Calculations on Pd diffusion along the Cu(111)/N-terminated TiN(111) coincidence interface (domain-matched at 4:3 surface unit cells, 30° twist, TiN carrying strains of -2.4% and -2.4%) with RPBE (remark: the same calculation in r2SCAN missed its lab check; an idealized interface) yield an energy of the segregated solute minus that at its most stable site in bulk Cu of -0.03 eV.

With GGA-PBEsol, we obtain for S diffusion along the Σ13 (431)[-111] symmetric tilt grain boundary in fcc Cu (remark: the same calculation in r2SCAN missed its lab check) an energy of the segregated solute minus that at its most stable site in bulk Cu of -1.01 eV.